Calculated properties

We ran transition-state theory on ωB97M(2)//PBE0-D3(BJ) with Lindemann falloff on the gas-phase reaction Ta((CH3)3CN)(N(CH3)2)3 → TaH((CH3)3CN)(N(CH3)2)2 + CH3NCH2 (remark: the same calculation in ωB97M-V missed its lab check on main-group rates; the saddle lies below the separated products) and found that its log10 of the rate constant in s⁻¹ (300 °C, in 100 Pa of N2) is -3.7.

We ran r2SCAN+rVV10 + harmonic transition-state theory on rescaled rev-vdW-DF2 geometries and vibrations on outward migration of oxygen at Al(111) (2.0 O atoms/nm², from the most stable subsurface site within 2.15 Å of the surface to the most stable surface site) and found that its log10 of the rate constant in s⁻¹ (200 °C) is 0.2, its log10 of the rate constant in s⁻¹ (300 °C) is 2.5 and its log10 of the rate constant in s⁻¹ (400 °C) is 4.1.

When inward diffusion of C at the Pd(111) surface (1.7 C atoms/nm², from its most stable site on the surface to that up to 2.15 Å deep) is calculated with BEEF-vdW + harmonic transition-state theory on rescaled rev-vdW-DF2 geometries and vibrations, the log10 of the rate constant in s⁻¹ (200 °C) is 10.9, the log10 of the rate constant in s⁻¹ (300 °C) is 11.2 and the log10 of the rate constant in s⁻¹ (400 °C) is 11.5.

We ran RPBE + harmonic transition-state theory on rescaled rev-vdW-DF2 geometries and vibrations on inward diffusion of C at the stepped Mo(321) surface (1.8 C atoms/nm², from its most stable site up to 2.15 Å deep to that 2.15 to 4.3 Å deep) and found that its log10 of the rate constant in s⁻¹ (200 °C) is -7.0, its log10 of the rate constant in s⁻¹ (300 °C) is -3.5 and its log10 of the rate constant in s⁻¹ (400 °C) is -1.0.

When outward transport of hydrogen atoms at the NiSi2 (111) facet terminated by silicon (the most weakly bound atom of an adsorbed layer of 9.8 H atoms/nm² (5 per cell), with the others left on the surface, from its most stable site 2.58 to 5.16 Å deep to that up to 2.58 Å deep, no tunneling) is calculated with rev-vdW-DF2 + harmonic transition-state theory (remark: not checked against measurements; almost no barrier, so only a formal rate), the log10 of the rate constant in s⁻¹ (200 °C) is 12.8, the log10 of the rate constant in s⁻¹ (300 °C) is 12.8 and the log10 of the rate constant in s⁻¹ (400 °C) is 12.8.

We ran transition-state theory on r2SCAN+rVV10 on the reaction B-O + NH3 → B-NH2 + H-O of one molecule with one B-O bond in borosilicate glass (BSG) with 4 B atoms per 15 Si atoms (Si30B8O72 cell) (single site chosen for a low-energy product: bond length 1.37 Å, B under attack with 3 O neighbors, departing O with 2 B neighbors and a bond angle of 130°) (remark: not checked against measurements; the glass is a bond-switching model; may be several orders of magnitude too high; no tunnelling or back reaction) and found that its log10 of the rate constant in s⁻¹ (once the molecule is beside the bond, 25 °C) is -8.7 and its log10 of the rate per bond in s⁻¹ (in equilibrium with the gas at 1 bar, 25 °C) is -8.7.

We ran transition-state theory on r2SCAN+rVV10 on the reaction Si-O + H2 → Si-H + H-O of one molecule with one Si-O bond in organosilicate glass (SiCOH) with two methyl groups to three Si (modelled as Si27C18O45H54) (at one 1.61 Å bond picked as typical, with the attacked Si bonded to 4 O, and the leaving O to 2 Si at an angle of 145° to the bond) (remark: not checked against measurements; the glass is a bond-switching model; may be several orders of magnitude too high; no tunnelling or back reaction) and found that its log10 of the rate constant in s⁻¹ (once the molecule is beside the bond, 25 °C) is -37.9 and its log10 of the rate per bond in s⁻¹ (in equilibrium with the gas at 1 bar, 25 °C) is -39.9.

When inward migration of atomic hydrogen at the (111) surface of copper (the most weakly bound atom of an adsorbed layer of 15.8 H atoms/nm² (8 per cell), with the others left on the surface, from its most stable site on the surface to that up to 2.15 Å deep, no tunneling) is calculated with rev-vdW-DF2 + harmonic transition-state theory (remark: not checked against measurements), the log10 of the rate constant in s⁻¹ (200 °C) is 7.7, the log10 of the rate constant in s⁻¹ (300 °C) is 8.7 and the log10 of the rate constant in s⁻¹ (400 °C) is 9.4.